Computed values

## sphalerite-structure GaN:(Zn,Zr) with 4.17 at.% Zn and 4.17 at.% Zr relative to all cations, stress-free, one quasi-random Ga44Zn2Zr2N48 cell
GGA-PBEsol results
remark: not checked against measurements
energy difference from the wurtzite phase, E − E_wurtzite: 22.5 meV per formula unit

## adsorbate-free Rh(111), F atom (bonded to 2 Rh of the surface) of reacted NF3 (split into N (on Rh) and 3 × F (on Rh)), coverage 1.01 per nm²
PBEsol ΔSCF on r2SCAN+rVV10 geometries results
remark: its lab check passed, but had no case like this; other products may be lower
Fermi-referenced F 1s XPS binding energy calibrated to a single measured peak: 682.59 eV

## Hf(MeCp)2Me(OMe) adsorbed on amorphous SiO2 with 2.1 OSiMe3 and 2.1 OH per nm², coverage 0.69 per nm², intact
r2SCAN+rVV10 results
remark: one small patch, and a learned potential made the glass; the surface is metastable, as it has a lower form
total Bader charge summed over the adsorbate atoms, net of nuclear charge: 0.04 e
adsorption-induced vacuum level shift: -0.32 eV

## Nb in Im-3m, interstitial B, in the lowest form on its migration path
r²SCAN results
remark: the same calculation in PBEsol missed its lab check
lowest principal elastic dipole moment (positive sign: defect expands the lattice): 9.9 eV
intermediate eigenvalue of the elastic dipole tensor (positive for lattice expansion): 9.9 eV
maximum eigenvalue of the elastic dipole tensor Pij (positive = expansive): 16.9 eV

## pair of neutral Ne and Cr atoms in vacuum, lowest electronic state found, relative to the separate atoms
scalar-relativistic Hartree-Fock results
remark: not checked against measurements
interaction energy at a separation of 1.5 Å: 5.714 eV
interaction energy at a separation of 1.6 Å: 3.994 eV
interaction energy at a separation of 1.8 Å: 1.894 eV
interaction energy at a separation of 2 Å: 0.990 eV
interaction energy at a separation of 2.2 Å: 0.573 eV
interaction energy at a separation of 2.4 Å: 0.357 eV

## gas-phase reaction AlH2F → AlHF + H
CCSD(T)//PBE0-D3(BJ) results
remark: not checked against measurements
298 K enthalpy of reaction: 355.8 kJ mol⁻¹

## H2S on an initially clean (110) surface of In0.5Ga0.5As, coverage 0.69 per nm², intact
r2SCAN+rVV10 results
remark: the alloy is an ordered stand-in
surface preparation energy (distortion to the adsorption geometry): 0.15 eV
adsorbate strain energy (distortion/interaction analysis): 0.02 eV
interaction energy between the deformed adsorbate and the deformed surface: -0.99 eV
adsorption energy contribution from nonlocal vdW correlation: -0.16 eV
ΔZPE_ads: 0.06 eV
highest harmonic vibrational frequency of the adsorbate: 2457 1/cm

## shorted PbTiO3-based FeCAP (P4mm phase, (001) orientation) with Pt(001) electrodes, 17 cation planes thick, ending in PbO, fcc Pt strained to fit the film, single domain, with Ba in place of all the outermost cations at its top interface, polarized away from the top interface, planes counted from the interface that the polarization points away from
r2SCAN+rVV10 results
remark: not checked against measurements; an interface reacted
layer-averaged cation Bader charge (cation layer 1): 1.54 e
layer-averaged cation Bader charge (cation layer 2): 2.25 e
layer-averaged cation Bader charge (cation layer 3): 1.43 e
layer-averaged cation Bader charge (cation layer 4): 2.29 e
layer-averaged cation Bader charge (cation layer 5): 1.43 e
layer-averaged cation Bader charge (cation layer 6): 2.29 e

## amorphous In-Ga-Zn oxide (In:Ga:Zn = 3:1:1), In atom (bonded to 6 O at 2.11 to 2.35 Å), defect-free, quenched sample 3
r2SCAN with semicore states results
remark: such values missed their lab check, which had only other elements; a learned potential made the glass
¹¹⁵In nuclear quadrupole coupling constant (C_Q): 182 MHz

## the gas-phase dissociative electron attachment e⁻ + TeOF → TeO + F⁻
B2GP-PLYP-D3(BJ)//ωB97X-D3(BJ) results
remark: not checked against measurements
thermodynamic threshold energy at 0 K: 0.21 eV

## monoclinic InGaZnO4 (IGZO) in P2/m, zinc vacancy, Ga and Zn ordered in rows, charge -2
r²SCAN results
remark: such values missed their lab check, which had only other elements
initial-state Zn 2p core-level binding energy shift relative to the pristine crystal for an atom 3.1 Å from the defect center: -0.89 eV
ΔEB(Ga 2p) relative to the perfect crystal (initial state, mean of 2 atoms 3.1 Å from the defect centre): -0.95 eV
ΔEB(Zn 2p) relative to the perfect crystal (initial state, mean of 2 atoms 3.2 Å from the defect centre): -0.72 eV
ΔEB(Ga 2p) relative to the perfect crystal (initial state, mean of 4 atoms 3.3 Å from the defect centre): -0.77 eV
ΔEB(In 3d) relative to the perfect crystal (initial state, mean of 2 atoms 3.5 Å from the defect centre): -0.67 eV

## ion-pair process e⁻ + GeCl3(NSi2H6)(g) → GeCl3⁻(g) + NSi2H6⁺(g, rearranged) + e⁻
r2SCAN-D4//ωB97X-D3(BJ) results
remark: not checked against measurements
thermodynamic threshold energy at 0 K: 5.79 eV

## cubic CoAl (cobalt aluminide) in Pm-3m, unsupported (111) film with a thickness of 1.22 nm, made, 15 atomic layers, both faces Al-terminated
GGA-PBEsol results
remark: not checked against measurements
excess energy with respect to bulk at 0 K with metallic aluminum as the reference for surplus atoms: 0.227 eV/atom
0 K surface excess energy per nominal area with a metallic Al reservoir for off-stoichiometric atoms: 1.97 J m⁻²

## Ir adatom on freestanding h-BN monolayer with a B vacancy, biaxially stretched by 2%
RPBE on r2SCAN+rVV10 geometries results
remark: not checked against measurements; leaving the opening costs more
through-sheet diffusion barrier from where the atom lands: 1.91 eV

## the reaction cyclo[C(C)CHCHCHCH]* → CHCHCHC(C)CH* on Ni-terminated δ-Ni2Si(100) (axes b < a < c)
harmonic transition-state theory on RPBE//rev-vdW-DF2 results
log10 k_fwd (s⁻¹) at 200 °C: -5.2
log10 k_fwd (s⁻¹) at 300 °C: -2.0
log10 k_fwd (s⁻¹) at 400 °C: 0.2
log10(k_rev/s⁻¹) at 300 °C: 5.2

## N occupying the oxygen site in amorphous 1:3:2 In-Ga-Zn oxide, at an O site originally bonded to Ga at 1.84 Å, Ga at 1.85 Å, Zn at 1.99 Å
HSE results
remark: a learned potential made the glass; not checked against measurements, and a related check on crystals missed; the RPA puts such levels lower in energy; one site in one model
(+1/-1) defect level below the bottom of the conduction band: 1.06 eV